Calculated properties

With DD-PBE0 on HSE06 geometries, we obtain for niobium at the gallium position in wurtzite GaN (P6₃mc) (charge 0, spin 1, about C3v symmetry, nucleus: Ga with 4 N at 1.93 to 1.96 Å, 3.32 Å from the atom with the most spin, mean of 3 alike) (remark: the isotropic part lacks core polarization) a Fermi contact term for ⁶⁹Ga of 37.6 MHz and a ⁶⁹Ga anisotropic hyperfine parameter b (A∥ = a + 2b) of 1.55 MHz.